β-Si3N4 (0001) with surface densities of 6.0 nm⁻² for NH2 and 6.0 nm⁻² for NH, F atom (no bond to the surface; accepting 3 H bonds from N) of reacted ClF3 (split into ClF2 (with no bond to the surface) and F (on N)), areal coverage of 0.67 per square nanometer
functional: r²SCAN ΔSCF on r²SCAN+rVV10 geometries
remark: not checked against measurements; other products may be lower
core-level F 1s binding-energy shift (relative to F bonded to Cl in gaseous ClF3, a mean over 3 such atoms): -5.64 eV
initial-state part of the F 1s shift (relative to F bonded to Cl in gaseous ClF3, a mean over 3 such atoms): -4.09 eV
final-state (screening) part of the F 1s shift (relative to F bonded to Cl in gaseous ClF3, a mean over 3 such atoms): -1.55 eV

bare, unpassivated (-111) surface of the monoclinic polymorph of ZrO2, F atom (bonded to C; F-C 1.31 Å; one of 2 alike) of intact adsorbed hexafluorobutadiene, areal coverage of 0.75 per square nanometer
functional: PBEsol ΔSCF on r²SCAN+rVV10 geometries
remark: not checked against measurements; at best metastable, as a reacted form is lower
core-level F 1s binding-energy shift (relative to F bonded to C in gaseous C4F6, F-C 1.31 Å): -1.48 eV

bare AlN(10-10), F atom (bonded to C, and to Al of the surface; F-C 1.43 Å, F-surface Al 1.97 Å) of intact adsorbed hexafluoroacetylacetone (enol), coverage 1.08 per nm²
functional: r²SCAN ΔSCF on r²SCAN+rVV10 geometries
remark: not checked against measurements; at best metastable, as a reacted form is lower
core-level F 1s binding-energy shift (relative to F bonded to C in gaseous Hhfac, a mean over 3 such atoms): -0.59 eV
initial-state part of the F 1s shift (relative to F bonded to C in gaseous Hhfac, a mean over 3 such atoms): 1.27 eV
final-state (screening) part of the F 1s shift (relative to F bonded to C in gaseous Hhfac, a mean over 3 such atoms): -1.86 eV

amorphous HfO2 with 6.7 F per nm², F atom (bonded to C; one of 2 alike) of intact adsorbed CHF3, coverage 0.84 per nm²
functional: r²SCAN ΔSCF on r²SCAN+rVV10 geometries
remark: not checked against measurements; one small patch, and a learned potential made the glass; the surface is metastable, as it has a lower form
core-level F 1s binding-energy shift (relative to F bonded to C in gaseous CHF3): -0.05 eV
initial-state part of the F 1s shift (relative to F bonded to C in gaseous CHF3): 1.14 eV
final-state (screening) part of the F 1s shift (relative to F bonded to C in gaseous CHF3): -1.19 eV

adsorbate-free In2O3(111) in the bixbyite structure, F atom (in F5W; bonded to W; F-W 1.88 Å) of reacted WF6 (split into F5W (on In and O) and F (on In)), areal coverage of 0.56 per square nanometer
functional: r²SCAN ΔSCF on r²SCAN+rVV10 geometries
remark: not checked against measurements; other products may be lower; less sure, as electrons probably drifted into a level that the hole pulls down
core-level F 1s binding-energy shift (relative to F bonded to W in gaseous WF6): -3.07 eV
final-state (screening) part of the F 1s shift (relative to F bonded to W in gaseous WF6): -1.18 eV

Ru(0001)-(2×2) with 0.25 ML of O in hcp sites, F atom (bonded to C, and to Ru of the surface) of intact adsorbed CF2, areal coverage of 0.99 per square nanometer
functional: RPBE ΔSCF on r²SCAN+rVV10 geometries
remark: not checked against measurements; at best metastable, as a reacted form is lower
core-level F 1s binding-energy shift (relative to F bonded to C in gaseous CF2, after adding the adsorbate-free surface's work function): -4.94 eV

bare GaN(10-10), F atom (bonded to W; F-W 1.95 Å; one of 2 alike) of intact adsorbed WF6, coverage 1.01 per nm²
functional: HSE06 ΔSCF on r²SCAN+rVV10 geometries
remark: not checked against measurements; partly dissociated, with a bond stretched by over 18%; less sure, as electrons probably drifted into a level that the hole pulls down
core-level F 1s binding-energy shift (relative to F bonded to W in gaseous WF6): -3.69 eV

p(2×2)-O/Ir(111) (0.25 ML, fcc hollow), F atom (in C4F5; bonded to C; F-C 1.30 Å) of reacted hexafluorobutadiene (split into F (on Ir) and C4F5 (on Ir and O)), areal coverage of 0.98 per square nanometer
functional: r²SCAN ΔSCF on r²SCAN+rVV10 geometries
remark: not checked against measurements; other products may be lower
core-level F 1s binding-energy shift (relative to F bonded to C in gaseous C4F6, F-C 1.31 Å, after adding the adsorbate-free surface's work function): -2.42 eV
initial-state part of the F 1s shift (relative to F bonded to C in gaseous C4F6, F-C 1.31 Å, after adding the adsorbate-free surface's work function): -0.02 eV
final-state (screening) part of the F 1s shift (relative to F bonded to C in gaseous C4F6, F-C 1.31 Å, after adding the adsorbate-free surface's work function): -2.40 eV

chlorinated rutile TiO2(110), with 2.6 terminal Cl and 2.6 bridging Cl per nm², F atom (bonded to Ti of the surface) of reacted F2 (split into 2 × F (on Ti)), areal coverage of 0.87 per square nanometer
functional: r²SCAN ΔSCF on r²SCAN+rVV10 geometries
remark: not checked against measurements; other products may be lower
core-level F 1s binding-energy shift (relative to F bonded to F in gaseous F2): -6.31 eV
initial-state part of the F 1s shift (relative to F bonded to F in gaseous F2): -2.45 eV
final-state (screening) part of the F 1s shift (relative to F bonded to F in gaseous F2): -3.86 eV

Al2O3(0001) (α phase, clean surface), F atom (in F4W; bonded to W, and to Al of the surface; one of 2 alike) of the adsorbed product of the step WF5* → WF4* + F* (earlier: WF6 dissociates at its bond to F), areal coverage of 0.73 per square nanometer
functional: r²SCAN ΔSCF on r²SCAN+rVV10 geometries
remark: not checked against measurements; the product may have lower forms
core-level F 1s binding-energy shift (relative to F bonded to W in gaseous WF6): -1.64 eV
initial-state part of the F 1s shift (relative to F bonded to W in gaseous WF6): -0.99 eV
final-state (screening) part of the F 1s shift (relative to F bonded to W in gaseous WF6): -0.65 eV

bare TiN (100) substrate, F atom (bonded to Si, and to Ti of the surface; one of 2 alike) of intact adsorbed SiF2, areal coverage of 0.86 per square nanometer
functional: RPBE ΔSCF on r²SCAN+rVV10 geometries
remark: not checked against measurements
core-level F 1s binding-energy shift (relative to F bonded to Si in gaseous SiF2, after adding the adsorbate-free surface's work function): -4.41 eV

4H-SiC, vacancy-F pair (V_Si–F_i), 4H polytype, charge -3, on the Si site with 4 C at 1.88 to 1.89 Å, atom: F with 1 C at 1.42 Å, part of the defect
functional: HSE06 ΔSCF on r²SCAN geometries
remark: such values missed their lab check, which had only other elements
core-level F 1s binding-energy shift (relative to F on C's site at charge +1): -4.08 eV